Computed values

We ran r2SCAN on the rock-salt TiC(001) / bcc W(110) junction (listed bottom to top, common cell with 5:7 surface unit cells, peak strain 1.8%, successive crystals' close-packed directions rotated 9°) (remark: an idealized interface) and found that its net Bader charge per unit area of the lower TiC is -2.3 e/nm² and its net Bader charge of the upper W normalised to interface area is 2.3 e/nm².